With PET-MAD, we obtain for tetragonal Ir<sub>3</sub>Si in No. 140 (temperature: 1600) a thermal expansion anisotropy (α<sub>max</sub> − α<sub>min</sub> along the cell axes) from 300 K to 1600 K in MD with a universal potential of 1.7 ×10⁻⁶ K⁻¹.